crystal & symmetry & case & theory & remark & formation energy [eV/atom] \\
\hline
Pt$_3$TeS$_2$Se$_3$ & No. 8 & ultrathin sheet, 1 layer & r2SCAN meta-GGA & doubtful: it includes the strain energy of another functional's geometry & -0.42 \\
BaSrPt2In4 & P-1 & - & DFT-LDA & doubtful: it includes the strain energy of another functional's geometry & -0.72 \\
KNaSrCaBr$_6$ & No. 146 & - & DFT-LDA & - & -2.17 \\
ordered Pt$_5$In$_{2.5}$Ga$_{0.5}$ & No. 10 & - & HSE06 hybrid DFT & - & -0.63 \\
BaSrZrTaO6 & F-43m & - & RPA@r²SCAN & - & -3.31 \\
InGeGaTe$_3$ & No. 156 & - & DFT (PBEsol) & - & -0.18 \\
Nb3Ru & Immm & - & PET-OMat-S (machine-learned potential) & - & -0.17 \\
CoNiCu$_2$ & No. 12 & - & r2SCAN meta-GGA & - & 0.13 \\